Calculations on a Cr atom occupying a Sn lattice site (Cr_Sn) in rutile tin(IV) oxide (P42/mnm, #136) (neutral, 2 unpaired electrons, 1e20 defects/cm³) with PBEsol (partly with r2SCAN force constants) + T-matrix and Boltzmann transport (remark: the same calculation in r2SCAN missed its lab check; leaves out scattering by the defect's spin or reorientation; sensitive to a small gap between the defect's levels) yield a mean rate of pure mass-difference scattering of phonons by defects at 1.5 THz of 0.28 ns⁻¹, a mean rate of pure mass-difference scattering of phonons by defects at 2 THz of 0.99 ns⁻¹, a mean rate of pure mass-difference scattering of phonons by defects at 3 THz of 7.4 ns⁻¹, a mean rate of pure mass-difference scattering of phonons by defects at 4 THz of 29 ns⁻¹, a mean rate of pure mass-difference scattering of phonons by defects at 6 THz of 33 ns⁻¹ and a mean rate of pure mass-difference scattering of phonons by defects at 8 THz of 59 ns⁻¹.

With harmonic transition-state theory on r2SCAN+rVV10//rev-vdW-DF2, we obtain for the Br-loss step SiBr2* → SiBr* + Br* on the ScSi(010) slab (Sc/Si-terminated, bulk cell edges c < a < b) (remark: the same calculation in rev-vdW-DF2 missed its lab check on barriers; no saddle was found on the path) a log₁₀ of the forward rate constant kf (s⁻¹) at 200 °C of 13.0, a log₁₀ of the forward rate constant kf (s⁻¹) at 300 °C of 13.1, a log₁₀ of the forward rate constant kf (s⁻¹) at 400 °C of 13.1 and a log10 of the reactive sticking coefficient at 300 °C of 0.0.

With r2SCAN+rVV10, we obtain for the band of the N-H stretch of weakly hydrogen-bonded NH bonded to Ga and Si (one mode per cell) at the reacting site after the step N-H* + SiMe3(NMe2) → N-SiMe3* + HNMe2 on GaN(10-10), with one NH2 on each top Ga and one H on each top N (1.0 nm² cell) (remark: the product may have lower forms; rough for a hydrogen-bonded group) an anharmonic wavenumber ν̃_anh (Morse approximation) of 3246 cm⁻¹.

With rev-vdW-DF2, we obtain for Ga in place of one Ni atom 5.2 Å below the ferromagnetic Ni(100) surface a Ga height above the topmost atoms of the clean surface of -5.17 Å, a displacement Δr of Ga from its nominal lattice site of 0.02 Å, a shortest Ga–Ni distance of 2.48 Å, a Bader charge of the gallium atom of 0.42 e, a Δm_tot of the slab of -2.2 μ_B and a maximum displacement of the host atoms of 0.05 Å.

Calculations on the reaction HMe-amd* → Me-amd* + H* on Al-terminated NiAl(100) (HMe-amd: N,N'-dimethylacetamidine, Me-amd: N,N'-dimethylacetamidinate) with r2SCAN+rVV10//rev-vdW-DF2 (remark: not checked against measurements) yield a reaction energy E_rxn, non-interacting separate adsorbates of -0.19 eV.

With HSE06 (partly with r2SCAN force constants) + T-matrix and Boltzmann transport, we obtain for a Co atom occupying a Zn lattice site (Co_Zn) in IGZO (ZnInGaO4) (R3m, #160) (ordered model, charge +1, 4 unpaired electrons, no free-carrier scattering, 1e20 defects/cm³) (remark: the same calculation in r2SCAN missed its lab check on dopants that give free carriers; the defect's scattering is probably a little low; leaves out scattering by the defect's spin or reorientation; the change in the bonds probably reaches beyond the atoms calculated; the real, disordered material conducts heat much less well) a mean defect scattering rate of 0.5 THz phonons of 0.0046 ns⁻¹, a mean defect scattering rate of 1 THz phonons of 0.093 ns⁻¹, a mean defect scattering rate of 1.5 THz phonons of 0.77 ns⁻¹, a mean defect scattering rate of 2 THz phonons of 4.8 ns⁻¹, a mean defect scattering rate of 3 THz phonons of 31 ns⁻¹ and a mean defect scattering rate of 4 THz phonons of 26 ns⁻¹.

With PBEsol, we obtain for the band of the rock of CH3 bonded to C (mixed with the O-C stretch of CH2 bonded to C and O; C-C stretch of CH3 bonded to C; the 2nd highest in wavenumber of 3 such; one mode per cell) at the reacting site after the step O-H* + Hf(OEt)4 → O-Hf(OEt)3* + EtOH on α-cristobalite SiO2(101) with a single-silanol density of 4.9 nm⁻² (1.6 nm² cell) (remark: not checked against measurements; the product may have lower forms) an out-of-plane IR intensity per cell of 21 km/mol.

Calculations on the gas-phase dissociative ionization e⁻ + Cr(CO)4(CNMe) → Cr(CO)4 + CNMe⁺ + 2 e⁻ (CNMe: methyl isocyanide) with r2SCAN-D4//ωB97X-D3(BJ) yield a reaction threshold energy from thermochemistry at 0 K of 13.09 eV.

With ωB97M-V//ωB97X-D3(BJ), we obtain for the reactant complex of the gas-phase silylation Sc(N(CH3)2)3 + Si2H6 → Sc(N(CH3)2)2(SiH3) + SiH3N(CH3)2 (singlet) (remark: not checked against measurements) a ΔH_298 with respect to the isolated reactants of -37.1 kJ mol⁻¹.

With optB88-vdW//rev-vdW-DF2, we obtain for breakdown of Pt(C2H5)F5 already adsorbed on platinum (111) into PtF5* and C2H5* (remark: this method puts whole depositions too far uphill) a reaction energy E_rxn, non-interacting separate adsorbates of 0.19 eV.

With HSE06-D3(BJ)//r2SCAN+rVV10, we obtain for the reaction O-H* + TiF4 → O-TiF3* + HF (first ligand exchange) on hydroxylated anatase TiO2(001) surface with a terminal OH density of 4.7 nm⁻² (1.28 nm² cell) (remark: r2SCAN+rVV10 missed its lab check on barriers; the saddle covers only part of the step) an Ea (relative to the adsorbed state) of 0.43 eV, a relative energy of the transition state (zero = separated reactants) of -0.62 eV, a reverse activation energy from the adsorbed products of 0.13 eV and an overall activation energy, largest rise from any state to a later one, with desorption included of 0.65 eV.

Calculations on a Fe atom occupying an Y lattice site (Fe_Y) in cubic yttrium sesquioxide (charge +1, spin 2, on the Y site with 6 O at a mean 2.28 Å, about Ci symmetry) with PBEsol on HSE06 geometries yield a total spin population on the Fe atoms of 3.29 electrons, a total spin population on the O atoms of 0.66 electrons and a total spin population on the Y atoms of 0.05 electrons.

Calculations on a pair made of substitutional As and H at an interstitial site (As_Ge–H_i) in diamond-cubic germanium (at the measured lattice, charge 0, C3v symmetry) with HSE06 (remark: the cell may be too small) yield a H-Ge bond distance at the defect in the 64-site cell with one k-point of 1.604 Å.

Calculations on the gas-phase abstraction SiF4 + SiCl3 → SiF3 + SiCl3F with transition-state theory with Eckart tunneling on CCSD(T)//ωB97X-D3(BJ) (remark: this method's rates of abstraction were about tenfold off measurements) yield a base-10 logarithm of the limiting high-pressure rate constant k∞ in cm³ molecule⁻¹ s⁻¹ at 100 °C of -34.5, a base-10 logarithm of the limiting high-pressure rate constant k∞ in cm³ molecule⁻¹ s⁻¹ at 200 °C of -30.1, a base-10 logarithm of the limiting high-pressure rate constant k∞ in cm³ molecule⁻¹ s⁻¹ at 300 °C of -27.3 and a base-10 logarithm of the limiting high-pressure rate constant k∞ in cm³ molecule⁻¹ s⁻¹ at 400 °C of -25.2.

With DD-PBE0 on HSE06 geometries, we obtain for a pair made of a Ge atom occupying a Zr lattice site and an Y atom occupying a Zr lattice site (Ge_Zr–Y_Zr) in baddeleyite (zirconium(IV) oxide) (charge 0, spin 1/2, about C1 symmetry, nucleus: Zr with 7 O at 2.07 to 2.21 Å, 2.18 Å from the atom with the most spin) (remark: a lower, rearranged state exists; the isotropic part is numerically unsure by about 3 MHz; the isotropic part lacks core polarization) a ⁹¹Zr isotropic hyperfine coupling constant of 5.82 MHz.

With harmonic transition-state theory on rev-vdW-DF2, we obtain for the reaction Ti(N(CH3)2)3(Cp)* → Ti(N(CH3)2)2(Cp)* + N(CH3)2* on Si-terminated C54-TiSi2(111) precovered with 8.8 Cl per nm² (1.82 nm² cell) (remark: this method missed its lab check on clean surfaces' barriers; the surface itself rearranges; counts from the reactant's rearranged layer; the top may be too high, as its layer is in a higher form than the reactant's; may include a further rebuilding of the surface; any barrier to entering the layer is left out; may be too fast, as any rise to the separated fragments isn't counted) a log10 of the unblocked reaction probability per gas-surface encounter at 300 °C (no blocking by the layer) of -10.6.

Calculations on the etch step (*Si)2(*SiH)SiH + Br2(g) → (*Si)2(*SiH)SiBr + HBr(g) (Br2 replacing H) on Si(100)-(2×1), with one H on each dimer atom (1.18 nm² cell) with HSE06-D3(BJ)//r2SCAN+rVV10 (remark: r2SCAN+rVV10 missed its lab check on barriers; a lower path may exist; a spin crossing wasn't calculated; a structure isn't fully relaxed; its electronic state is in doubt; other bonds change too; the saddle covers only part of the step) yield an apparent activation barrier relative to the separated reactants of 0.76 eV.

Calculations on V migration by the vacancy mechanism in Os (P63/mmc) (on Os's site, paired with a vacancy of Os) with RPBE on r2SCAN geometries (remark: not checked against measurements) yield a migration barrier within the (001) plane of 2.90 eV, an upper bound on the barrier to 3D long-range migration, Em of 2.97 eV, an energy of the highest solute–vacancy exchange transition state above the lowest-energy solute–vacancy pair of 1.53 eV and a vacancy–solute binding energy, positive for attraction of -0.03 eV.

With DLPNO-CCSD(T)/CBS//B3LYP-D4 plus ωB97M-V/SMD solvation, we obtain for Si-H bond cleavage in SiH(SiH3)2-H (Si cluster model) by aqueous HF (2 further explicit waters, etchant at 1 mol/L, associative path) (remark: this method missed its lab check) a Gibbs free energy barrier at 25 °C (largest rise from the reactants or any preceding minimum) of 134.4 kJ mol⁻¹ and a base-10 logarithm of the per-bond Eyring rate in s⁻¹ at 25 °C and an etchant concentration of 1 mol L⁻¹ of -10.8.

Calculations on an H atom (neighbours Zn at 1.68 Å (which has 3 O), Zn at 1.74 Å (4 O), In at 2.29 Å (4 O); nearest O at 2.74 and 2.88 Å) at an O vacancy holding two H (charge +2; as one H on metal and a hydroxyl; the missing O was bonded to 1 In, 1 Ga and 2 Zn; nearest metals Zn at 2.0 Å, Zn at 2.0 Å, In at 2.2 Å, Ga at 2.4 Å and Zn at 3.4 Å) in In-Ga-Zn oxide (amorphous, 1:1:2 metal atomic ratio) with r²SCAN (remark: such values missed their lab check, which had only other elements; a learned potential made the glass) yield a ²H QCC (C_Q) of -0.041 MHz and an electric field gradient asymmetry parameter of 0.64.

With HSE06 on r2SCAN+rVV10 geometries, we obtain for Be and Sn co-doped wurtzite AlN (8.33% and 8.33% of cation sites, respectively) (stress-free, one quasi-random Al40Be4Sn4N48 cell, lowest unconstrained path found for polarization reversal in 48 formula units) (remark: not checked against measurements) a switching barrier Eb of 82.0 meV per formula unit.

Calculations on an In atom (bonded to 6 O; 3.70 Å from the defect) at an O vacancy (charge +2; the missing O was bonded to 2 Ga and 2 Zn; nearest metals Ga at 2.1 Å, Zn at 2.2 Å, Zn at 2.4 Å, Ga at 2.4 Å and Zn at 3.2 Å) in In-Ga-Zn oxide (amorphous, 2:1:3 metal atomic ratio) with HSE06 on r2SCAN geometries (remark: such values missed their lab check, which had only other elements; a learned potential made the glass) yield a C_Q(¹¹⁵In) of 72 MHz.

Calculations on Zr-doped InAs (F-43m, 5.6×10²⁰ cm⁻³, 3.12% of In sites substituted) (periodic array of neutral dopants, at the undoped r2SCAN+rVV10 lattice, site symmetry 222) with r²SCAN (remark: not checked against measurements; another form is close in energy, and other methods may prefer it; dopant states pin the Fermi level, so the carrier count is an estimate) yield a (EF − E_CBM)_SOC − (EF − E_CBM)_noSOC for the rigid-band pristine host with the same number of electrons of 0.005 eV.

With HISS, we obtain for an Au atom occupying an Al lattice site (Au_Al) in wurtzite aluminium nitride (P63mc, #186) (net spin 2 μB at charge +2 and 3 μB at charge +1) (remark: a lower electronic state was found; one vibration describes it poorly; such values missed their lab check) a SHR in charge state +2, from the geometry of charge state +1 of 19, a ħΩ (charge +2, +2/+1 configuration coordinate) of 36 meV, a SHR in charge state +1, from the geometry of charge state +2 of 39, a ħΩ (charge +1, +2/+1 configuration coordinate) of 53 meV and a spectral width of the emission at T = 0 K (e⁻ capture, initial q = +2) of 0.48 eV.